Computed values

## cubic Al2RuCu (Fm-3m)
LDA results
remark: without LO-TO splitting
highest-frequency Γ mode without LO–TO splitting: 331 cm⁻¹

## Cu2Si (Immm)
PET-OMAD-S (machine-learned potential) results
remark: without LO-TO splitting
highest-frequency Γ mode without LO–TO splitting: 293 cm⁻¹